According to SCAN+rVV10, Al$_{3}$In$_{2}$NAs$_{4}$ [#44] has a heat of formation of -0.39 eV per atom.

According to r2SCAN meta-GGA, Na$_{2}$InAlSeS$_{3}$ [#1] has a ρ of 2.977 g/cc, an average nearest-neighbor distance of 2.428 Å, an a-axis length of 6.420 Å, a b-axis length of 6.494 Å, a cell length c of 6.605 Å and a mean distance d$_{avg}$ of the 4 nearest atoms from the Na site of 2.810 Å.

According to r2SCAN+D3(BJ), HfZrSe$_{3}$Te [#156] has a density of states N(E) averaged over approximately E$_{F}$ ± 0.2 eV of 0.135 states/eV per atom.

At the DFT-LDA level, Pd$_{3}$In [#221] shows a density of states N(E) averaged over approximately E$_{F}$ ± 0.2 eV of 0.808 states/eV per atom and a ⟨v$_{F}$⟩ of 3.621 10⁵ m/s.